Formula  Symmetry  Theory  Volumetric mass density [g/cm3]  Signed distance to the hull of all other phases (positive above) [meV/atom]  Cohesive energy of the solid [eV per atom]
triclinic Bi₂O₂(SO₃)  P1  r2SCAN meta-GGA  7.58  102  4.02